DFT results

SevenNet-0 (machine-learned potential) gives tetragonal AlNiAg (I4mm, No. 107) (remark: doubtful: it relaxed to a cell whose proportions differ from the given one's by over 8%) a cell volume per atom of 14.2 Å^3/atom. PBE+D3(BJ) gives a 2D sheet of monoclinic ordered Mg0.5Hg0.5I2 (P2_1/m, No. 11) (thickness of 2 layers) (remark: doubtful) a directionally averaged hole effective mass (harmonic mean) of 0.976 m_e. PBE+D3(BJ) predicts that a 2D sheet of orthorhombic Sb2Se3 (Pnma, No. 62) (number of layers: 1) has a computed minimum direct band gap of 0.862 eV. In experiments on bulk Sb2Se3 (orthorhombic, Pnma), the smallest direct gap is 1.17 eV (298 K). MACE-MPA-0 (machine-learned potential) gives the (1 0 0) surface plane of monoclinic ordered NiGe0.5Si0.5 (P2_1, No. 4) (13.8 Å thick film) a surface formation energy of 0.72 J/m^2.